Simulation summary

WKF$_{5}$ (space group C2/c) was studied in r2SCAN+U, where its magnetic moment equals 0.00 Bohr magnetons per atom.
Ca4Ag (space group I-42d) was studied in r2SCAN, where its ⟨q$_{Bader}$⟩(Ca) equals 0.91 e and its ⟨q$_{Bader}$⟩(Ag) equals -2.89 e.
W$_{2}$BiErO$_{9}$ (space group Pnma) was studied in r2SCAN shifted to the HSE06 gap (remark: 4f levels left out), where its threshold energy for direct absorption of 1 per micrometer equals 4.49 eV, its computed absorption onset relative to the band gap equals 0.30 eV, its threshold energy for direct absorption of 10 per micrometer equals 4.98 eV, its 589 nm absorption coefficient due to k-conserving transitions equals 0.00 per μm and its ideal solar conversion efficiency of a 0.5 micron thick PV cell without phonon-assisted absorption equals 0.0 %.
NiTl$_{2}$As$_{2}$O$_{6}$ (space group P$\bar{1}$) was studied in HSE06, where its computed direct band gap equals 3.30 eV and its computed band gap in the presence of spin-orbit coupling equals 3.28 eV.
Within r2SCAN, Cu$_{4}$SrSb$_{2}$ (space group R$\bar{3}$m) is found to have an EFG V$_{zz}$ (Sr) of -1.50 ×10²¹ V/m², a η of the EFG at Sr of 0.00, an absolute value of the nuclear quadrupole coupling constant of strontium of 11.0 MHz and a highest ν$_{NQR}$(Sr) of 1.84 MHz.
Within r2SCAN, PuPbBa$_{2}$O$_{6}$ (space group Fm$\bar{3}$m) is found to have a magnetic moment of 0.00 Bohr magnetons per atom.
In$_{2}$Sc$_{5}$Te$_{2}$ (space group Cmce) was studied in r2SCAN, where its maximum ρλ over the transport axes equals 56.0 ×10⁻¹⁶ Ω m² and its degree of spin polarization of the current equals 100 %.
Within r2SCAN, ZnRh$_{2}$NiC (space group P4/mmm) is found to have a NN Ni–C separation of 1.86 Å, a NN Rh–C separation of 2.01 Å and a NN Rh–Zn separation of 2.74 Å.
Li3ReH8 (space group Cm) was studied in r2SCAN, where its hull distance equals 0.0 meV per atom, its atomization energy per atom equals 2.92 eV atom⁻¹, its crystallographic density D$_{x}$ equals 3.61 g/cm^3 and its E$_{form}$ (SOC) equals -0.328 eV atom⁻¹.
Within r2SCAN+U shifted to the HSE06 gap, NiMg$_{3}$O$_{4}$ (space group Cmmm) is found to have a threshold energy for direct absorption of 1 per micrometer of 5.45 eV, a computed absorption onset relative to the band gap of 0.18 eV, a threshold energy for direct absorption of 10 per micrometer of 5.86 eV, a 589 nm absorption coefficient due to k-conserving transitions of 0.00 per μm and an ideal solar conversion efficiency of a 0.5 micron thick PV cell without phonon-assisted absorption of 0.0 %.
NpAlO$_{3}$ (space group R$\bar{3}$c) was studied in r2SCAN+U, where its volume per atom equals 10.6 Å³ per atom.
MnLaFrSe$_{3}$ (space group Cmcm) was studied in r2SCAN+rVV10, where its ⟨V$_{Bader}$⟩(Fr) equals 43.8 Å3, its ⟨V$_{Bader}$⟩(La) equals 21.9 Å3, its ⟨V$_{Bader}$⟩(Mn) equals 15.0 Å3 and its ⟨V$_{Bader}$⟩(Se) equals 40.2 Å3.
Within r2SCAN, Pt$_{8}$SrBaB$_{2}$ (space group P6/mmm) is found to have an electronic DOS at the Fermi energy of 0.43 per eV per atom.
C$_{9}$H$_{15}$N$_{3}$O (space group P$\bar{1}$) was studied in r2SCAN+rVV10, where its elastic constant C$_{24}$ equals 7.7 GPa, its elastic constant C$_{25}$ equals -1.5 GPa, its elastic constant C$_{26}$ equals -5.8 GPa, its elastic constant C$_{34}$ equals 1.0 GPa, its elastic constant C$_{35}$ equals -0.6 GPa and its elastic constant C$_{36}$ equals 0.3 GPa.
Y$_{6}$CSe$_{2}$S$_{3}$ (space group C2/m) was studied in r2SCAN, where its VLT (10 nm film) equals 75 %, its hyperbolic spectral bandwidth Δ(ħω) equals 0.13 eV and its ⟨ε$_{2}$^inter⟩ (800–2500 nm) equals 21.
Within r2SCAN+rVV10, RbSmTe2 (space group R-3m) is found to have a m* of holes parallel to the (001) plane of 0.38 m_0 and a hole effective mass along the c axis of 2.4 m_0.